Simulation summary

PtFeO₂, (112̄0)-oriented film, approximately 8 Å thick, indexed in the ordered unit cell, with Cr on the outermost Fe sites / vdW-DF2 / work function 4.36 eV
(0001)-oriented Cu₂Sn₃ surface (P6₃/mmc), thickness t = 12.6 Å / LDA / work function 4.41 eV